Computed values

DFT-PBEsol predicts that GaAl2P3 (I-4m2) (biaxially strained by -2% in the (001) plane) has an energy relative to the unstrained cell of 7.058 meV/atom and a mean in-plane stress, positive in tension of -2.791 GPa. TM gives Sr2SiF8 (C2/m) (ε_[001] = +2%, uniaxial) an energy relative to the unstrained cell of 1.525 meV/atom and a uniaxial stress, positive in tension of 2.240 GPa. CHGNet 0.3.0 (machine-learned potential) predicts that Gd2BiO2 (I4/mmm) (biaxially strained by +1% in the (001) plane) has an energy relative to the unstrained cell of 1.845 meV/atom and a mean in-plane stress, positive in tension of 1.300 GPa. rMS-RPBEl predicts that BeO2 (Pa-3) (+2% biaxial strain in the (001) plane) has an energy relative to the unstrained cell of 4.647 meV/atom and a mean in-plane stress, positive in tension of 5.829 GPa. mBEEF gives SrBi2S6 (P-31m) (+1% uniaxial strain along [1-100]) an energy relative to the unstrained cell of 0.322 meV/atom and a uniaxial stress, positive in tension of 0.381 GPa. MACE-MPA-0 (machine-learned potential) gives La2CoNiO6 (R-3) (+2.4% shear strain between [11-20] and [1-100]) an energy relative to the unstrained cell of 1.120 meV/atom and a shear stress of 1.240 GPa. DFT-PBEsol predicts that SrCa2As2 (P-3m1) (-1.2% biaxial strain in the (0001) plane) has an energy relative to the unstrained cell of 1.921 meV/atom and a mean in-plane stress, positive in tension of -0.860 GPa. DFT (r2SCAN) predicts that CN (Pnnm) ((010) plane strained biaxially by +1%, remaining dimensions unchanged) has an energy relative to the unstrained cell of 3.911 meV/atom and a mean in-plane stress, positive in tension of 10.69 GPa. DFT-PBEsol gives AlB2N3 (I-4m2) (+2.25% biaxial strain in the (110) plane, other dimensions held) an energy relative to the unstrained cell of 15.77 meV/atom and a mean in-plane stress, positive in tension of 14.94 GPa. hybrid DFT (HSE06) gives HfFeIrIn (F-43m) (biaxially strained by +1.2% in the (110) plane) an energy relative to the unstrained cell of 5.788 meV/atom and a mean in-plane stress, positive in tension of 4.716 GPa. PET-OMat-S (machine-learned potential) gives TiPdGe (F-43m) (-0.75% biaxial strain in the (110) plane) an energy relative to the unstrained cell of 1.559 meV/atom and a mean in-plane stress, positive in tension of -1.886 GPa. DFT-PBEsol gives zinc-blende HgSe (F-43m) (-3% biaxial strain in the (111) plane) an energy relative to the unstrained cell of 13.59 meV/atom and a mean in-plane stress, positive in tension of -2.465 GPa.